Computed values

SiF₂N(CH₃)₂ adsorbate on Si-terminated RhSi(011) with the MnP structure (lattice axes b < a < c) / optB88-vdW//rev-vdW-DF2 (remark: the same calculation in rev-vdW-DF2 missed its lab check) / formation energy relative to CH₄(g), NH₃(g), SiH₄(g), HF(g) and H₂(g): -3.36 eV
a-Al₂SiO₅, reaction Si-O + H2O → Si-OH + H-O of one molecule with one Si-O bond, breaking one 1.61 Å bond picked to give a low-energy product, where the target Si has 4 bonds to O and the outgoing O has 1 to Si and 1 to Al, meeting at 113° / transition-state theory on r2SCAN+rVV10 (remark: not checked against measurements; a learned potential made the glass; other bonds change too; may be several orders of magnitude too high; the search is unsure in glasses with a metal; the highest of 2 saddles; includes the molecule's move from another atom, where it may react more easily; a higher saddle may lie on the way; no tunnelling or back reaction) / log10 rate coefficient (s⁻¹, molecule already at the bond, 25 °C): -18.9
(2×1) Si(100) with Br on every dimer atom, one each, etch step (*Si)2(*SiBr)SiBr → the surface without it + SiBr2(g) (SiBr2 leaving, with its neighbour's Br), surface unit cell of 1.18 nm² / r2SCAN+rVV10 (remark: not checked against measurements) / energy change of the step to separated products, at the best site found: 5.60 eV
NiAl in Pm-3m, interstitial N / PBEsol + defect scattering theory (remark: not checked against measurements) / residual resistivity per atomic percent in the dilute limit: 12.7 μΩ cm per at.%
AlH_ads on nickel (111) / RPBE//rev-vdW-DF2 (remark: the same calculation in rev-vdW-DF2 missed its lab check) / formation energy relative to Al(s) and H₂(g): -0.74 eV
Al₂Cu in I4/mcm, W(Al) center / PBEsol + defect scattering theory (remark: not checked against measurements) / orientationally averaged specific residual resistivity (dilute limit): 16.8 μΩ cm per at.%
monoclinic hafnium oxide in #14, Hf-site Tc, ground-state structure at each charge state q / DD-r2SCAN (remark: not checked against measurements) / charge-state -1 relaxation volume, Fermi level pinned to the valence band edge: 2.5 Å³ / defect relaxation volume in charge state -1 at E_F = E_CBM: 1.3 Å³
2H-MoS₂ in P6₃/mmc, Hᵢ center, 2H structure with measured lattice constants, Cs-symmetric defect in charge state -1 / DFT (r2SCAN) / H–S bond length at the defect: 1.434 Å / net integrated spin magnetization: 0 Bohr magnetons
amorphous In-Ga-Zn oxide (In:Ga:Zn = 2:1:2), O atom (bonded to 3 In and 1 Zn; 3.00 Å from the defect) at interstitial H (charge +1; as a hydroxyl; nearest metals Ga at 2.3 Å, Zn at 2.5 Å, In at 2.5 Å, Ga at 2.6 Å and Zn at 2.9 Å) / DFT (r2SCAN) (remark: not checked against measurements; a learned potential made the glass; without the cell's charged background, about 0.2 eV higher per unit of positive charge; with the core hole its sign may differ) / initial-state oxygen 1s core-electron binding energy minus its mean value in the film without defects: 0.11 eV / O 1s binding energy shift without final-state effects, relative to the same atom in the absence of the defect: 0.10 eV
SeZn, W(Zn) center / DD-RSH-CAM / most positive stable charge: 2 e
EI fragmentation MoO₂Cl(OH) + e⁻ → [OH]⁺ + MoO₂Cl + 2e⁻ (gas phase) / B2GP-PLYP-D3(BJ)//ωB97X-D3(BJ) (remark: not checked against measurements) / thermodynamic threshold energy at 0 K: 17.61 eV
Dy2O3 in Ia-3, F on O's site / hybrid DFT (HSE06) (remark: the host's gap may be too narrow; this method missed its lab check; 4f levels left out) / ε(+1/0) − E_v: 5.00 eV / E_c − ε(+1/0): 0.47 eV
loss of a neutral Sn atom from gaseous SnS⁺ to give S⁺ / ωB97M-V//ωB97X-D3(BJ) (remark: not checked against measurements; an atom's spin-orbit lowering may be too small) / dissociation energy D_0: 6.08 eV
CF3C(O)2CHC(CF3)O adsorbed on Ir(211) / optB88-vdW//rev-vdW-DF2 (remark: the same calculation in rev-vdW-DF2 missed its lab check) / ΔE_form (ref. H₂O(g), CH₄(g), HF(g), H₂(g)): 8.20 eV
interstitial H in amorphous In-Ga-Zn-O with an In:Ga:Zn atomic ratio of 2:1:3, charge -1, as a hydroxyl whose O is bonded to Zn at 2.03 Å, Zn at 2.08 Å, Zn at 2.09 Å, Zn at 2.20 Å, with the next O 1.34 Å from H / DFT (r2SCAN) (remark: a learned potential made the glass; this method's wavenumbers just missed their lab check) / harmonic O-H stretching frequency: 1948 cm⁻¹ / O–H bond length: 1.059 Å / Bader charge of the hydrogen atom: 0.62 e
H atom transfer from adsorbed SiH₂OCH₃ to the Si-terminated NbSi₂(101̄2) surface, leaving SiHOCH₃* / rev-vdW-DF2 (remark: the surface itself rearranges) / Si-H bond length in the transition state (breaking bond): 2.31 Å / absolute value of the transition-state imaginary frequency, frozen slab: 579 cm⁻¹ / net charge on the adsorbate at the saddle point (Bader partitioning): -0.93 e / ZPE correction to the forward barrier: -0.09 eV
gas-phase ligand exchange between B(CH₃)₃ and SiH₂Cl₂ to form BCl(CH₃)₂ and SiH₂ClCH₃ / PW6B95-D3(BJ)//ωB97X-D3(BJ) (remark: not checked against measurements) / reaction enthalpy ΔH_r (298 K): -10.9 kJ/mol
clean W(110), H2 adsorbed on a full inhibitor layer of bis(dimethylamino)dimethylsilane (bound by SiMe2(NMe2)2 → SiC4H12N* + C2H6N*; 1.3 per nm²), 1.48 nm² periodic slab, gas held at 10 Pa / transition-state theory on rev-vdW-DF2//r2SCAN+rVV10 (remark: r2SCAN+rVV10 missed its lab check on layers' densities and losses) / log10 θ_eq of the intact molecule at 250 °C, neglecting reactions: -6.8
gas-phase dissociation Zn(OSiMe3)⁺ (rearranged) → Zn + OSiMe3⁺ (rearranged) / ωB97M-V//ωB97X-D3(BJ) (remark: not checked against measurements) / dissociation energy D_0: 1.88 eV
B2 TiRu in Pm-3m, r2SCAN structure / LAK + Boltzmann transport with a constant mean free path (remark: not checked against measurements) / orbital contribution to the transverse MR ratio (3-axis avg., B·λ = 100 T·nm): 0.49 % / orbital contribution to the transverse MR ratio (3-axis avg., B·λ = 1000 T·nm): 33 % / three-axis-averaged longitudinal orbital magnetoresistance at Bλ = 100 T·nm: 0.030 % / three-axis-averaged longitudinal orbital magnetoresistance at Bλ = 1000 T·nm: 0.62 %
tricarbonyl(1,3-cyclohexadiene)ruthenium adsorbed on amorphous Si2N2O with 1.7 NH2, 3.4 OH and 3.4 NH per nm², adsorbed as the whole molecule, 0.85 per square nanometre / r2SCAN+rVV10 (remark: one small patch, and a learned potential made the glass; the surface is metastable, as it has a lower form) / E_def(surface): 0.04 eV / deformation energy of the adsorbate: 0.01 eV / adsorbate-slab interaction energy, excluding deformation energies: -0.85 eV / E_ads,nl (nonlocal dispersion part of the adsorption energy): -0.49 eV
SiClN(CH₃)₂ adsorbed on C49 TiSi₂(021) with Si termination (a < c < b setting) / RPBE//rev-vdW-DF2 (remark: the same calculation in rev-vdW-DF2 missed its lab check) / formation energy relative to CH₄(g), NH₃(g), SiH₄(g), HCl(g) and H₂(g): 1.11 eV
amorphous InGaZnO₄, O atom (bonded to 1 In and 3 Zn; 3.72 Å from the defect) at interstitial H (charge -1; as a hydroxyl; nearest metals Zn at 2.3 Å, Zn at 2.5 Å, Ga at 2.6 Å, Zn at 2.6 Å and Ga at 2.7 Å) / DFT (r2SCAN) (remark: such values missed their lab check; a learned potential made the glass; metals trap two of the electrons, and in HSE06 such forms are almost never as stable as charge +1; the sign means little, as η is near 1) / C_Q (e²qQ/h) of ¹⁷O: -3.30 MHz / EFG tensor asymmetry: 0.90
polar orthorhombic (Pca21) ZrO2 with Zn on 3.12% of the cation sites and W on 3.12% of the cation sites, stress-free, one quasi-random Zr30ZnWO64 cell / r2SCAN+rVV10 (remark: not checked against measurements) / one third of the trace of the optical dielectric tensor: 5.11
CH₃CH₂C(O)CHCHCHCH* + O* → CH₃CH₂C(O)CHCHCCH* + OH* on Mo(110) / harmonic transition-state theory on rev-vdW-DF2 (remark: this method missed its lab check on barriers) / log10 of the forward rate constant in site⁻¹ s⁻¹ at 200 °C and unit coverages: -2.1 / log10 of the forward rate constant in site⁻¹ s⁻¹ at 300 °C and unit coverages: 0.6 / log10 of the forward rate constant in site⁻¹ s⁻¹ at 400 °C and unit coverages: 2.5 / log10 of the reverse rate coefficient in s⁻¹ per surface site at 300 °C, for unit coverages of the reacting species: 4.2
HfO₂ (polar orthorhombic Pca2₁) doped with Al on 6.25% of the cation sublattice and charge-balanced by vacancies on 1.56% of O sites, (001) film, in-plane biaxial strain -1%, a single quasi-random Hf₃₀Al₂O₆₃ configuration, best (lowest) unconstrained path found for reversing P in 32 f.u. / DFT (r2SCAN) (remark: not checked against measurements; the path passes a structure below both polar states) / switching barrier E_b: 40.8 meV per formula unit
polar orthorhombic (space group No. 29) Hf₀.₅Zr₀.₅O₂ co-substituted with La (12.5% of cation sites) and Ti (6.25% of cation sites) plus compensating O-site vacancies (3.12% of O sites), fully relaxed Hf₁₃Zr₁₃La₄Ti₂O₆₂ supercell, one special quasi-random structure / r2SCAN+rVV10 / Bader charge of La (average): 2.15 e / Bader charge of Hf (average): 2.72 e / Bader charge of Zr (average): 2.67 e / Bader charge of Ti (average): 2.31 e / Bader charge of O (average): -1.34 e
polar orthorhombic (Pca21) Hf0.25Zr0.75O2 with Ce on 6.25% of the cation sites, stress-free, one quasi-random Zr23Hf7Ce2O64 cell, lowest unconstrained path found for polarization reversal in 32 formula units / r2SCAN+rVV10 (remark: not checked against measurements; its saddle is one of uniform reversal) / switching barrier E_b: 38.9 meV per formula unit
HF/GaN(101̄0), clean surface, coverage 1.01 per nm², reacted: split into F (on Ga) and H (on N), 1 F-H bond opened / HSE06-D3//r2SCAN+rVV10 (remark: not checked against measurements) / energy of reactive adsorption from the gas phase, negative for exothermic adsorption: -2.75 eV
hydroxylated monoclinic ZrO2(-111), with 4.5 bridging OH per nm², reaction aniline → NHPh* + H* (by N-H scission), 1.33 nm² cell / optB88-vdW//r2SCAN+rVV10 (remark: r2SCAN+rVV10 missed its lab check on barriers; includes a rearrangement of the surface) / reaction barrier from the adsorbed state: 0.94 eV
gas-phase reaction Al(C2H5)F2 → Al(CH2)F2 + CH3 / a collision-limit estimate on ωB97M(2)//PBE0-D3(BJ) with Lindemann falloff (remark: not checked against measurements) / log k upper limit (base 10, k in s⁻¹) at 300 °C and 100 Pa N₂: -13.7
single Kr atom on a pristine freestanding hexagonal SiO₂ bilayer / HSE06-D3(BJ) on r2SCAN+rVV10 geometries (remark: r2SCAN+rVV10 missed its lab check on the few such cases measured) / E_ads (physisorption, negative = bound): -0.156 eV / intrapore well energy relative to the isolated guest: 0.374 eV